First-principles data

1. 4H-carborundum [P63mc, No. 186], vanadium at the Si position, 4H polytype, charge 0, spin 1/2, on the quasi-cubic site of Si, about Cs symmetry, nucleus: V with 4 C at 1.95 to 1.99 Å, part of the defect and with the most spin: hybrid DFT (HSE06) (remark: transition-metal guests' couplings missed their lab check; the orbital term is left out, and may be large) ⁵¹V HFC tensor eigenvalue with the smallest absolute value 28.3 MHz, intermediate-magnitude principal value of the ⁵¹V hyperfine tensor 29.8 MHz, ⁵¹V principal hyperfine parameter A_ii of greatest magnitude -247 MHz, core-polarization contribution to the isotropic ⁵¹V hyperfine coupling constant -251 MHz